orthorhombic MoCoTeO<sub>6</sub> (space group P2<sub>1</sub>2<sub>1</sub>2) | HSE06 | calculated layer band gap: 3.58 eV